{"formula": "LaNaNiO4", "sg": "P4/nmm", "xc": "r2SCAN+rVV10", "formation energy [eV/atom]": -2.08}
{"formula": "LiHgBr3", "sg": "Pnma", "xc": "r2SCAN+rVV10", "density [g/cm³]": 5.19, "energy above competing phases [meV/atom]": 55, "cohesive energy [eV/atom]": 2.33}